{"formula": "c-Si", "case": "interstitial rhenium atom, charge -1, spin 1, about Td symmetry, nucleus: Si with 4 Si at 2.35 to 2.36 Å, 4.49 Å from the atom with the most spin, mean of 12 alike", "xc": "r2SCAN on HSE06 geometries", "remark": "sensitive to the k-mesh", "net spin within the atom's Voronoi cell [electrons]": 0.012}
{"formula": "rhombohedral LaAlO3", "sg": "R-3c, No. 167", "case": "interstitial hydrogen atom, energetically preferred configuration in each charge state", "xc": "HSE06", "remark": "rough, as the host's stress is far from linear; it may have changed its form; not checked against measurements", "thermodynamic transition level ε(+1/-1) relative to the valence band maximum under +2% biaxial strain in the (001) plane [eV]": 4.198, "CTL (+1/-1) from the valence band edge at -1% strain, [100] uniaxial loading, most favourable orientation [eV]": 4.235, "CTL (+1/-1) from the valence band edge at +1% strain, [100] uniaxial loading, most favourable orientation [eV]": 4.242}
{"formula": "bare amorphous InGaZnO4", "case": "etch step *In + *OH + HF(g) → *In-F + H2O(g) (HF turning OH into H2O, with its F going to In; once the site has reacted with 1 HF), 1.16 nm² cell", "xc": "transition-state theory on ωB97M-V//r2SCAN+rVV10", "remark": "not checked against measurements; one patch of a glass that a learned potential made; the products lie above the transition state", "log10 of the rate per empty site in s⁻¹ for gas-phase reactant at 1 Torr crossing the barrier at 25 °C": 3.9, "log10 of the rate per empty site in s⁻¹ for gas-phase reactant at 1 Torr crossing the barrier at 250 °C": 3.2, "log10 of the rate per empty site in s⁻¹ for gas-phase reactant at 1 Torr crossing the barrier at 600 °C": 2.8, "log10(k/s⁻¹) from the adsorbed state at 25 °C": 7.4, "log10(k/s⁻¹) from the adsorbed state at 250 °C": 9.3, "log10(k/s⁻¹) from the adsorbed state at 600 °C": 10.2}
{"formula": "monoclinic ZrO2", "sg": "P21/c", "case": "Nb on Zr's site next to interstitial H, charge -1, C1 symmetry, local vibrational mode: the 2nd highest of 3", "xc": "r2SCAN", "harmonic frequency shift on replacing the defect's hydrogen with deuterium [cm⁻¹]": -333.1, "harmonic H/D frequency ratio with the defect's H replaced by D": 1.374}
{"formula": "OH-terminated amorphous SiO2 (4.1 OH nm⁻²)", "case": "HfCl4 adsorbed on a full inhibitor layer of (dimethylamino)trimethylsilane (bound by SiMe3(NMe2) + H* → SiC3H9* + C2H7N; 2.8 per nm²), less one molecule per cell,, lateral cell area: 1.45 nm²", "xc": "ωB97M-V//r2SCAN+rVV10", "remark": "not checked against measurements; one patch of a glass that a learned potential made; the slab has a lower form", "energy of molecular adsorption, with negative values meaning bound [eV]": -1.04}
{"formula": "Ir(111) with one fcc-bound O atom per four top-layer Ir atoms (2×2 periodicity)", "case": "surface O atom (bonded to Ir, and to C and Al of the adsorbate; 0.9 Å above the adsorbate-free surface's top heavy atom) beside reacted AlMe2(OiPr) (split into C4H10AlO (on Ir and O) and CH3 (on O)), adsorption density 0.98 nm⁻²", "xc": "RPBE ΔSCF on r2SCAN+rVV10 geometries", "remark": "its lab check passed, but had no case like this; other products may be lower", "O 1s XPS peak position on a Fermi-referenced binding-energy scale calibrated with one measured line [eV]": 531.14}
{"formula": "breakdown of CCHCCHC* into CCHC* and CHC* on an Ru(0001) surface carrying a preadsorbed O layer of 9.8 atoms per nm²", "case": "simulation cell of 1.02 nm² in the surface plane", "xc": "r2SCAN+rVV10//rev-vdW-DF2", "remark": "the same calculation in rev-vdW-DF2 missed its lab check on clean surfaces' barriers; the layer rearranges into a higher form than its reference, and a lower one may exist; no saddle was found on the path", "forward barrier on the proposed reaction coordinate, measured from the adsorbed reactant [eV]": 1.68, "maximum energy along the proposed path relative to the separately adsorbed products [eV]": 1.12, "shift in the gas-referenced energy maximum of the proposed path relative to the clean surface [eV]": 2.42}
{"formula": "bare TiN(100) slab", "case": "reaction imidazole → C3H3N2* + H* (by C-H scission, on the surface's metal atoms), lateral cell area: 1.16 nm²", "xc": "r2SCAN+rVV10", "remark": "its electronic state is in doubt", "C–H separation at the saddle point for the bond that breaks [angstrom]": 1.57, "lower limit of the transition-state imaginary frequency [cm⁻¹]": 707, "zero-point energy correction to the transition-state energy relative to the separated reactants [eV]": -0.16}